Simulation summary

We ran HSE06 ΔSCF on r2SCAN+rVV10 geometries on a C atom (bonded to 3 H and N; 1.7 Å above the adsorbate-free surface's top heavy atom) of intact adsorbed HfCp(NMe2)3 on monoclinic HfO2 (-111) surface after fluorination (18.3 × 10¹⁴ F atoms/cm²) (coverage 0.76 × 10¹⁴ cm⁻²) (remark: not checked against measurements; the surface is metastable, as it has a lower form; a bond of the surface opens) and found that its core-level C 1s binding-energy shift (relative to C bonded to 3 H and N in gaseous HfCp(NMe2)3) is 0.74 eV.
We ran r2SCAN ΔSCF on r2SCAN+rVV10 geometries on a C atom (in a molecule with no bond to the surface; bonded to 3 H and C; one of 6 alike) of intact adsorbed Mo(NtBu)2(NMe2)2 on hydroxyl-covered (0001) face of alpha-Al2O3 bearing 15.3 bridged OH groups per square nanometre (coverage 0.73 × 10¹⁴ cm⁻²) (remark: not checked against measurements) and found that its core-level C 1s binding-energy shift (relative to C bonded to 3 H and C in gaseous Mo(NtBu)2(NMe2)2) is -0.75 eV, its initial-state part of the C 1s shift (relative to C bonded to 3 H and C in gaseous Mo(NtBu)2(NMe2)2) is 0.01 eV and its final-state (screening) part of the C 1s shift (relative to C bonded to 3 H and C in gaseous Mo(NtBu)2(NMe2)2) is -0.76 eV.
When a C atom (bonded to 3 H and C; one of 2 alike) of intact adsorbed Hf(MeCp)2Me(OMe) on amorphous SiO2 bearing 4.1 fluorine atoms per square nanometer (coverage 0.69 × 10¹⁴ cm⁻²) is calculated with PBEsol ΔSCF on r2SCAN+rVV10 geometries (remark: not checked against measurements; one small patch, and a learned potential made the glass; the surface is metastable, as it has a lower form; partly dissociated, with a bond stretched by over 18%), the core-level C 1s binding-energy shift (relative to C bonded to 3 H and C in gaseous Hf(MeCp)2Me(OMe)) is 0.17 eV.
We ran r2SCAN ΔSCF on r2SCAN+rVV10 geometries on a C atom (bonded to H, 2 C and Ru; one of 2 alike) of intact adsorbed tricarbonyl(1,3-cyclohexadiene)ruthenium on clean W(110) (coverage 0.88 × 10¹⁴ cm⁻²) (remark: not checked against measurements; partly dissociated, with a bond stretched by over 18%) and found that its core-level C 1s binding-energy shift (relative to C bonded to H, 2 C and Ru in gaseous Ru(chd)(CO)3, a mean over 2 such atoms, after adding the adsorbate-free surface's work function) is -1.43 eV, its initial-state part of the C 1s shift (relative to C bonded to H, 2 C and Ru in gaseous Ru(chd)(CO)3, a mean over 2 such atoms, after adding the adsorbate-free surface's work function) is 0.91 eV and its final-state (screening) part of the C 1s shift (relative to C bonded to H, 2 C and Ru in gaseous Ru(chd)(CO)3, a mean over 2 such atoms, after adding the adsorbate-free surface's work function) is -2.34 eV.
When a C atom (bonded to 2 H, O and C; one of 3 alike) of intact adsorbed (3-aminopropyl)triethoxysilane on clean Ru(0001) (coverage 0.63 × 10¹⁴ cm⁻²) is calculated with RPBE ΔSCF on r2SCAN+rVV10 geometries (remark: not checked against measurements), the core-level C 1s binding-energy shift (relative to C bonded to 2 H, O and C in gaseous APTES, after adding the adsorbate-free surface's work function) is -0.37 eV.
We ran PBEsol ΔSCF on HSE06 geometries on a C atom (bonded to 1 O at 1.40 Å and 3 C at 1.63 to 1.67 Å; bonded to the added O; 0.9 Å into the 4H-SiC from the interface at the Si face (0001) of 4H-SiC) at a regular C-C bond with added O (charge 0; 0.5 Å into the 4H-SiC from the interface at the Si face (0001) of 4H-SiC) in a stack of SiO2/4H-SiC (polar faces, model 4) (remark: atoms' shifts narrowly missed their lab check; one small model of the interface; a bond of the stack has broken; the named bond stays whole, and another breaks) and found that its core-level C 1s binding-energy shift (relative to the mean line inside the 4H-SiC without the defect) is 4.03 eV, its initial-state part of the C 1s shift (relative to the mean line inside the 4H-SiC without the defect) is 3.64 eV and its final-state (screening) part of the C 1s shift (relative to the mean line inside the 4H-SiC without the defect) is 0.39 eV.
When a C atom (in C12H29N3Ta; bonded to 2 H, N and C; 2.4 Å above the adsorbate-free surface's top heavy atom; one of 3 alike) of the adsorbed product of the step O-H* + Ta(NtBu)(NEt2)3 → O-Ta(NtBu)(NEt2)2* + HNEt2 on hydroxylated (0001) surface of hexagonal La2O3 with 10.0 OH groups per nm² (coverage 0.83 × 10¹⁴ cm⁻²) is calculated with PBEsol ΔSCF on r2SCAN+rVV10 geometries (remark: not checked against measurements; one of several forms of this termination; the surface is metastable, as it has a lower form; the product may have lower forms; a little less sure, as it converged slowly), the core-level C 1s binding-energy shift (relative to C bonded to 2 H, N and C in gaseous Ta(NtBu)(NEt2)3, a mean over 6 such atoms) is -1.44 eV.
We ran RPBE ΔSCF on r2SCAN+rVV10 geometries on a C atom (in CH3; bonded to 3 H, and to Ti of the surface) of the adsorbed product of the step InMe3 → InMe2* + Me* on pristine TiN(100) (coverage 0.86 × 10¹⁴ cm⁻²) (remark: not checked against measurements; the product may have lower forms) and found that its core-level C 1s binding-energy shift (relative to C bonded to 3 H and In in gaseous InMe3, after adding the adsorbate-free surface's work function) is -3.76 eV.